Simulation summary

Compound	Space group	System	Theory	Remark	Electron effective mass [m_0]
BiSb₅SeTe₈	Cm	freestanding sheet, 1 layer thick	DFT (LDA)	-	0.10
ZnAlGaSe₄	Imma	-	DFT-PBEsol	-	0.09
Ag₆AsPO₆	R3	-	r²SCAN+D4	-	0.76
Rb₂ZrBr₃Cl₃	Fmm2	-	MS1	doubtful	2.03
ordered MgPbTe₀.₂₅S₀.₇₅Se	P1	-	DFT-PBEsol	doubtful	0.34
Cs₂AgAuCl₅F	Fmm2	-	DFT-r2SCAN	doubtful: two programs disagree under PBEsol	0.66
ordered MgGa₀.₅In₁.₅O₄	R3m	-	DFT-r2SCAN	-	0.25
BaAg₂HfSe₄	I222	-	DFT-r2SCAN	-	0.63